{"compound": "ordered Sr0.25Ca0.75O", "space_group": "Pm-3m", "method": "DFT (r2SCAN)", "bulk modulus [GPa]": 110}
{"compound": "CaPtCuZn4", "space_group": "Cmmm", "method": "DFT (r2SCAN)", "bulk modulus [GPa]": 95}
{"compound": "CeMg2Rh3", "space_group": "P-3m1", "method": "DFT (r2SCAN)", "bulk modulus [GPa]": 125}
{"compound": "Fe3NiP2", "space_group": "Amm2", "method": "DFT (r2SCAN)", "bulk modulus [GPa]": 182}
{"compound": "Ta3SiTe6", "space_group": "Pnma", "method": "DFT (r2SCAN)", "bulk modulus [GPa]": 30}
{"compound": "KAg5Cd7", "space_group": "Imm2", "method": "DFT (r2SCAN)", "bulk modulus [GPa]": 62}
{"compound": "NaCuHfSe3", "space_group": "Pnma", "method": "DFT (r2SCAN)", "bulk modulus [GPa]": 39}
{"compound": "Rb3MnBr5", "space_group": "I4/mcm", "method": "DFT (r2SCAN)", "bulk modulus [GPa]": 13}
{"compound": "VNi4Zn3", "space_group": "P4/mmm", "method": "DFT (r2SCAN)", "bulk modulus [GPa]": 182}
{"compound": "Ga2V3O8", "space_group": "Cmce", "method": "DFT (r2SCAN)", "bulk modulus [GPa]": 174}
{"compound": "B20 RuGe", "space_group": "P213", "method": "DFT (PBEsol)", "bulk modulus [GPa]": 197}
{"compound": "Zr3C2", "space_group": "Fddd", "method": "DFT (r2SCAN)", "bulk modulus [GPa]": 162}
{"compound": "SrCo4O8", "space_group": "R-3m", "method": "DFT (r2SCAN)", "bulk modulus [GPa]": 107}
{"compound": "SrGaTaO5", "space_group": "C2/c", "method": "DFT (r2SCAN)", "bulk modulus [GPa]": 119}
{"compound": "Fe2Co3Al", "space_group": "Cmmm", "method": "DFT (r2SCAN)", "bulk modulus [GPa]": 205}
{"compound": "Rb2Au3", "space_group": "Immm", "method": "DFT (r2SCAN)", "bulk modulus [GPa]": 37}